Computed values

## dissociation of Ir(acac)3* into Ir(acac)2* and acac* on Ir(211) with 5.5 preadsorbed H atoms per nm², 1.82 nm² cell, acac: acetylacetonate
RPBE//rev-vdW-DF2 results
remark: DFT didn't follow the whole path; the reactant is unbound in this method, so this means little
activation energy from the adsorbed reactant: 1.52 eV

## reaction Ru(acac)2(CO)2* → Ru(acac)(CO)2* + acac* on Al-terminated RuAl(100) precovered with 14.9 Al per nm², 1.61 nm² cell, acac: acetylacetonate
RPBE//rev-vdW-DF2 results
remark: the program warned about an electronic state; an adsorbed state may be short-lived; the layer is metastable; DFT didn't follow the whole path; the reactant is unbound in this method, so this means little
activation energy from the adsorbed reactant: 0.17 eV

## elementary step HCHO* → HCO* + H* on EtCp-covered Rh(111) (1.9 EtCp nm⁻²), in-plane cell area 1.57 nm²
optB88-vdW//rev-vdW-DF2 results
remark: the same calculation in rev-vdW-DF2 missed its lab check on clean surfaces' barriers
activation energy from the adsorbed reactant: 0.19 eV
reverse barrier referenced to the products adsorbed separately: 0.74 eV

## ZrCl4* → ZrCl3* + Cl* over the clean Al-terminated D023-ZrAl3(110) surface
rev-vdW-DF2 results
remark: this method missed its lab check
activation energy from the adsorbed reactant: 0.97 eV
energy of the activated complex relative to the reactant in the gas phase: -1.46 eV

## SiCH3* decomposition to CH3* + Si* on the mixed Si–Ti termination of Ti5Si3(0001)
optB88-vdW//rev-vdW-DF2 results
remark: the same calculation in rev-vdW-DF2 missed its lab check; the program warned about an electronic state; the barrier may be too low, as DFT didn't follow the whole path
activation energy from the adsorbed reactant: 1.03 eV

## reaction Ru(C2H5)Cp(CO)2* → Ru(cyclo[CCHCHCHCH])(C2H5)(CO)2* + H* on Ru(0001) precovered with 7.5 CO per nm², in-plane cell area 1.59 nm²
r2SCAN+rVV10//rev-vdW-DF2 results
remark: the same calculation in rev-vdW-DF2 missed its lab check on clean surfaces' barriers
activation energy from the adsorbed reactant: 0.45 eV
energy of the activated complex relative to the reactant in the gas phase: -2.47 eV
ΔE_a,app (covered − clean), with gas-phase reference states: 0.69 eV

## Ni(PF3)2* → Ni(PF3)* + PF3* step on the Ni/Si-terminated NiSi(010) slab (bulk axes ordered b < a < c)
r2SCAN+rVV10//rev-vdW-DF2 results
remark: the same calculation in rev-vdW-DF2 missed its lab check
activation energy from the adsorbed reactant: 0.73 eV

## reaction Mo(CH2CHCH2)Cp(CO)2* → Mo(CH2CCH2)Cp(CO)2* + H* on Mo(321) precovered with 10.8 NH per nm², in-plane cell area 1.67 nm²
RPBE//rev-vdW-DF2 results
remark: an adsorbed state may be short-lived; it may split as it lands; the reactant is unbound in this method, so this means little
activation energy from the adsorbed reactant: 1.54 eV

## Al(CH3CH(CH2)CH3)2F* → Al(CH3CH(CH2)CH3)F* + CH3CH(CH2)CH3* on the Al-terminated Ni2Al3(10-11) surface
optB88-vdW//rev-vdW-DF2 results
remark: the same calculation in rev-vdW-DF2 missed its lab check
activation energy from the adsorbed reactant: 0.55 eV
energy of the activated complex relative to the reactant in the gas phase: -1.77 eV

## fragmentation of surface-bound Si3H8 into SiH3SiH2 and SiH3 adsorbates on Si-terminated CoSi2(111) after preadsorption of 5.4 × 10¹⁴ Co atoms/cm², in-plane cell area 1.12 nm²
RPBE//rev-vdW-DF2 results
remark: a pose with a barely broken bond is lower; an adsorbed state may be short-lived; it may split as it lands; the program warned about an electronic state; the path may rise further; only an estimate, as no saddle converged
activation energy from the adsorbed reactant: 0.44 eV

## reaction Al(CH3CH(CH2)CH3)3* → Al(CH3CH(CH2)CH3)2* + CH3CH(CH2)CH3* on Al/Ni-terminated NiAl(110) precovered with 1.8 CH3CH(CH2)CH3 per nm², in-plane cell area 1.64 nm²
RPBE//rev-vdW-DF2 results
remark: an adsorbed state may be short-lived; the reactant is unbound in this method, so this means little
activation energy from the adsorbed reactant: 0.19 eV

## MoCl5* → MoCl4* + Cl* step on Mo3Si(110) with Si termination and 7.4 Cl per nm² preadsorbed, in-plane cell area 1.35 nm²
RPBE//rev-vdW-DF2 results
remark: the layer rearranges into a higher form than its reference, and a lower one may exist; the reactant is unbound in this method, so this means little
activation energy from the adsorbed reactant: 2.67 eV

## reaction Al(C2H5)(Cp)* → Al(C2H5)* + (Cp)* on Al/Sc-terminated Al3Sc(111)
r2SCAN+rVV10//rev-vdW-DF2 results
remark: the same calculation in rev-vdW-DF2 missed its lab check
activation energy from the adsorbed reactant: 0.12 eV

## reaction PtCl2(CO)2* → PtCl2(CO)* + CO* on Si-terminated PtSi(011) (axes b < a < c) precovered with 15.8 Si per nm², in-plane cell area 1.58 nm²
r2SCAN+rVV10//rev-vdW-DF2 results
remark: the same calculation in rev-vdW-DF2 missed its lab check on clean surfaces' barriers; the surface itself rearranges; an adsorbed state may be short-lived; the search may have missed a lower arrangement of the layer; only an estimate, as no saddle converged
activation energy from the adsorbed reactant: 0.39 eV

## CH2NH(ads) → CHNH(ads) + H(ads) on Al/Cu-terminated η2-CuAl(001) in the b < c < a axis setting
rev-vdW-DF2 results
remark: this method missed its lab check
activation energy from the adsorbed reactant: 0.70 eV
energy of the activated complex relative to the reactant in the gas phase: -1.48 eV

## the reaction SiCl2CH3* → SiClCH3* + Cl* on Mo/Si-terminated tetragonal MoSi2(110)
r2SCAN+rVV10//rev-vdW-DF2 results
remark: the same calculation in rev-vdW-DF2 missed its lab check
activation energy from the adsorbed reactant: 0.06 eV

## reaction Ti(N(CH3)2)2Cl2* → Ti(CH3NCH2)(N(CH3)2)Cl2* + H* on Al-terminated Al3Ti(110) precovered with 7.1 CH3 per nm², in-plane cell area 1.4 nm²
optB88-vdW//rev-vdW-DF2 results
remark: the same calculation in rev-vdW-DF2 missed its lab check on clean surfaces' barriers; an adsorbed state may be short-lived; the layer has a lower arrangement that the search missed; the program warned about an electronic state; the search may have missed a lower arrangement of the layer; the layer is metastable
activation energy from the adsorbed reactant: 1.88 eV

## transfer of one I atom from adsorbed Al(Me-amd)I2 to the Al/Ir-terminated IrAl(110) surface to give adsorbed Al(Me-amd)I, Me-amd: N,N'-dimethylacetamidinate
r2SCAN+rVV10//rev-vdW-DF2 results
remark: the same calculation in rev-vdW-DF2 missed its lab check; an adsorbate has partly split; the barrier may be too low, as DFT didn't follow the whole path
activation energy from the adsorbed reactant: 0.08 eV

## SiHCl3* → SiCl3* + H* on Si-terminated IrSi(011) (b < a < c) with 7.6 Si nm⁻² preadsorbed, in-plane cell area 1.57 nm²
r2SCAN+rVV10//rev-vdW-DF2 results
remark: the same calculation in rev-vdW-DF2 missed its lab check on clean surfaces' barriers
activation energy from the adsorbed reactant: 0.23 eV
energy of the activated complex relative to the reactant in the gas phase: -0.25 eV
ΔE_a,app (covered − clean), with gas-phase reference states: 0.28 eV

## the reaction ZrF3* → ZrF2* + F* on Si-terminated ZrSi2(021) (axes c < a < b)
r2SCAN+rVV10//rev-vdW-DF2 results
remark: the same calculation in rev-vdW-DF2 missed its lab check
activation energy from the adsorbed reactant: 1.03 eV